First-principles data

At the LDA level, CaF2 (space group Fm-3m) shows a mean electronic relative permittivity of 2.330, a long-wavelength refractive index (mean over directions) of 1.526 and a birefringence (extraordinary less ordinary index) of 0.000. As measured, it has an electronic permittivity of 2.06 (fluorite, above 10^12 Hz) and a refractive index of 1.43 (typical value). As measured, CaF2 (Fm-3m) has a size of the birefringence of 0.0025 (evaporated film, from columnar microstructure, optic axis normal to film).